First-principles data

Formula; Symmetry; Functional; net magnetic moment μ [μ_B/atom]
Gd4PdTe4; R3m; r2SCAN; 0.00